Simulation summary

The recoil ejection of F from the surface of Si0.5Ge0.5(100)-(2×1), with one H on each dimer atom, then modified (added HF: 2.4 per nm²) (kick along the outward normal to the F atom, which has 1 F-Si bond to the surface and is outermost, 1.22 nm² cell at 0 K) was studied in DFT (r2SCAN), where its F–Si internuclear separation for the bond holding it to the surface before the recoil is applied equals 1.59 Å and its Bader partial charge on the recoil fluorine atom before it is kicked equals -0.84 e.